* HfTiMnRh in P4mm: r²SCAN shear modulus 89.4 GPa, Young's modulus 232 GPa, Poisson ratio 0.30, density 10.6 g/cm³, hydrostatic bulk modulus 194 GPa, universal anisotropy index 0.36